DFT-r2SCAN predicts that the (11-20) surface of ilmenite-type ZnSiO3 in R-3 (7.1 Å film) has a surface energy of 1.29 J/m². HSE12s predicts that Zn2Fr2Te3(010) in C2/m (4.5 Å thick film) (remark: doubtful: the cells may differ in a second way, such as a distortion that only some of them made, so their differences needn't come from the stated change) has a theoretical band gap of 2.72 eV. OFR2 predicts that a Pd(Mg)^0 center in Ga2PdY3Mg3 in P31m (27-atom simulation cell, with respect to the elemental phases) (remark: doubtful: it includes the strain energy of another functional's geometry) has a formation energy of -0.15 eV. DFT (LDA) predicts that a H(i)^0 center in Al8Fe4U in C2/m (26-atom simulation cell, with respect to the elemental phases) (remark: doubtful: it includes the strain energy of another functional's geometry) has a formation energy of -0.39 eV. DFT-r2SCAN gives a (110) film of Sr3MgIn2 (about 9 Å thick) a density of states within about 0.2 eV of the Fermi level of 0.935 states/eV per atom. DFT-HSE06 predicts that AgAuAl2O4 in P-6m2 has a formation energy of -2.02 eV per atom. DFT-HSE06 gives CuYSrSe3 in Cmcm a theoretical widest gap near the Fermi level of 1.912 eV and a theoretical gap between filled and empty levels of 1.912 eV. DFT-PBEsol predicts that silicon carbide in P3m1 has a median energy of the optical transitions of 7.185 eV. PET-MAD-S 1.6 (machine-learned potential) gives Al2GaB2P4N in Imm2 a formation energy of -0.38 eV per atom. DFT-HSE06 predicts that Au3Pd2La3 in Cmcm (remark: doubtful: it includes the strain energy of another functional's geometry) has a formation energy of -0.92 eV per atom. r2SCAN+D3(BJ)-ATM predicts that a Mg(P) center in a sheet of AgP2VS6 (1 of 4 replaced) (remark: not the ground state; doubtful) has an ionization energy of 6.19 eV. r2SCAN+rVV10 predicts that CsCrVCl6 in P312 has a largest spin moment on one atom of 2.957 μB. vdW-DF2 predicts that a neutral In vacancy (site 2 of 2) in Cu4In3AlO8 in P-3m1 (48-atom cell) has a net spin moment of the cell of 3 μB and a largest spin moment on one atom of 0.295 μB. DFT-r2SCAN gives V3Ti(100) in P4/nmm (4.5 Å thick film) a theoretical band gap of 0.00 eV. DFT-PBEsol predicts that NbTaHf(100) in I4mm (5.0 Å thick film) has a theoretical band gap of 0.00 eV. r2SCAN+SOC gives IrGe2(110) in Fm-3m (16.7 Å thick film) (remark: doubtful: it includes the strain energy of another functional's geometry) a surface energy of 1.12 J/m². DFT-PBEsol predicts that WVO4 in I41md has a formation energy of -2.25 eV per atom. DFT-r2SCAN predicts that Sb2ScAlO6 in R3m has a formation energy of -2.45 eV per atom. TM gives Ge substituting for Sb in SrMn2Sb2 in P-3m1 (1 in 12) (remark: doubtful: it includes the strain energy of another functional's geometry) a substitution energy of 0.49 eV. BEEF-vdW predicts that a Rh(Cu)^0 center in CuRh in I41/amd (32-atom cell, Cu-rich growth conditions) (remark: doubtful: it includes the strain energy of another functional's geometry) has a formation energy of -0.09 eV. r2SCAN+rVV10+SOC predicts that a neutral Zr vacancy in ZrRhNiIn in F-43m (32-atom cell, from the pure elements) (remark: doubtful) has a formation energy of 3.59 eV. DFT (LDA) predicts that Cu5Au6Ni(001) in Immm (17.9 Å thick film) has a theoretical band gap of 0.00 eV. DFT-r2SCAN gives a neutral Ta vacancy (14-fold site) in Ta3W4 in I4/mmm (35-atom cell, Ta-rich) a formation energy of 4.44 eV. PET-OMat-S (machine-learned potential) predicts that an Ag(Pd) center (5-fold site) in Sn7Pd4Sr3 in P-1 (1 of 8 replaced) has a substitution energy of 1.00 eV. rVV10 predicts that MnAs2F12 in P-1 has a lowest optical phonon at the zone centre (negative if imaginary) of 68.43 cm⁻¹. r2SCAN+SOC predicts that Mg substituting for Al in Cu3Al in Pmmn (1 in 8) (remark: doubtful: it includes the strain energy of another functional's geometry) has a substitution energy of 0.66 eV. DFT-PBEsol predicts that Ti2Ta2Ru3Cu in R3m has an elastic constant C33 of 340.2 GPa, an elastic constant C44 of 47.96 GPa, a Poisson's ratio (Hill average) of 0.389, a longitudinal speed of sound in a polycrystal of 5.134 km/s, a transverse speed of sound in a polycrystal of 2.185 km/s and an elastic Debye temperature of 299.8 K. DFT (LDA) predicts that Pb2SeTe(101) in P4/nmm (8.4 Å thick film) has an ionization energy of 4.46 eV. DFT-PBEsol predicts that hexagonal gadolinium oxide(0001) in P-3m1 (17.5 Å thick film) has a largest spin moment on one atom of 6.778 μB. SevenNet-l3i5 (machine-learned potential) gives AlNi2Tm2 in Immm a formation energy of -0.61 eV per atom. DFT-HSE06 gives Na3Ba3SbBi2 in P31m a theoretical widest gap near the Fermi level of 1.112 eV and a theoretical gap between filled and empty levels of 1.112 eV. DFT-r2SCAN predicts that layered perovskite VSr2O4(001) (18.9 Å thick film) has a density of states within about 0.2 eV of the Fermi level of 0.324 states/eV per atom, a spin polarisation near the Fermi level of 98.06 % and a largest spin moment on one atom of 1.017 μB.